Task: estimate the DFT-r2SCAN result for As2 Cs1 Pt1 Rh1 in I-4m2, #119.
Answer: volumetric mass density 7.71 g/cm³, cohesive energy 4.10 eV per atom and electronic density of states at the Fermi level N(E<sub>F</sub>) 0.665 per eV per atom

Task: estimate the DFT-r2SCAN result for Pt1 S2 Tl2 in Pbam, #55.
Answer: net magnetization 0.00 μB/atom